Calculations on Sr2CaUO6 (P21/c) with r²SCAN yield a second-order elastic constant C11 of 181 GPa, a second-order elastic constant C12 of 81.5 GPa, a second-order elastic constant C13 of 74.5 GPa, a second-order elastic constant C22 of 184 GPa, a second-order elastic constant C23 of 70.3 GPa and a second-order elastic constant C33 of 170 GPa. Calculations on Nb2Pt2InAl (Pm) with r²SCAN yield a number of 4d electrons per niobium atom in filled states of 4.1, a normalized first moment of the occupied Nb 4d projected density of states about the VBM of -2.31 eV, a number of 5d electrons per platinum atom in filled states of 8.7, a normalized first moment of the occupied Pt 5d projected density of states about the VBM of -4.33 eV, a number of 5s electrons per indium atom in filled states of 1.1 and a normalized first moment of the occupied In 5s projected density of states about the VBM of -6.05 eV.